2H-tin disulfide in P-3m1, no. 164, -0.8% biaxial strain parallel to (0001) / LDA / atomic volume 21.6 Å³/atom
Ba2LaCo3O7 in Pmmm / GGA-PBEsol / D(E) averaged from about 0.4 eV below to about 0.4 eV above EF 0.645 states/eV per atom / degree of spin polarisation around EF -71.38 % / maximum local spin moment 2.031 Bohr magnetons
L12-ordered Au3Cu, +0.5% biaxial strain parallel to (001) / GGA-PBE / density 16.38 g/cm³ / avg. NN distance rNN 2.857 Å / shortest Cu nearest-neighbour distance 2.857 Å / longest Cu–neighbour distance in the first coordination sphere 2.875 Å / ε⊥ (normal to the (001) plane) -0.722 %
TiVSi in R3m, at 6 GPa / GGA-PBEsol / volumetric strain -3.959 %
Li5VP2O9 in I4/mcm, +1% biaxial strain in the (100) plane / MACE-MPA-0 (machine-learned potential) / elastic strain energy 0.962 meV/atom / avg. in-plane stress (+ = tension) 1.475 GPa
fcc iron / GGA-PBE (remark: not the ground state) / bulk modulus B0 210 GPa [lab value: bulk modulus 127 GPa (fcc, zero-pressure term of linear pressure fit, synchrotron X-ray diffraction)]
rutile hafnium oxide / revPBE / theoretical VBM–CBM gap 4.09 eV [lab value: HfO2 (phase not stated): band gap 6.0 eV (gate oxide)]
Sr2ZrPbO6 in P4mm, no. 99 / SevenNet-0 (machine-learned potential) (remark: without LO-TO splitting) / maximum zone-center phonon frequency (no LO-TO splitting) 702 cm^-1
MgZnSe2 in P3m1 / LDA (remark: without LO-TO splitting) / maximum zone-center phonon frequency (no LO-TO splitting) 305 cm^-1
Ru2N in R-3m, no. 166 / GGA-PBEsol / D(E) averaged from about 0.2 eV below to about 0.2 eV above EF 1.061 states/eV per atom / average Fermi velocity 4.342 10⁵ m/s
W2S3Se in P2/m / HSE (remark: doubtful: it includes the strain energy of another functional's geometry) / E − E(Pmm2 ordering) -1.119 meV/atom
KSnPBr2 in P-6m2, no. 187 / GGA-PBEsol / bulk modulus B0 27 GPa
ZrSiN2 in P4/mmm, no. 123 / GGA-PBEsol / atomic volume 11.1 Å³/atom
ordered W0.25Mo0.75SeTe in Imm2, no. 44 / rVV10 / atomic volume 24.0 Å³/atom
WVS2Se2 in P-6m2 / PBE+D3(BJ) / lattice constant a 3.217 Å / c 12.10 Å / density 6.996 g/cm³ / avg. NN distance rNN 2.443 Å
In2GaAl3Sb6 in P3m1, no. 156 / r²SCAN / theoretical lowest direct band-gap energy E_dir 0.351 eV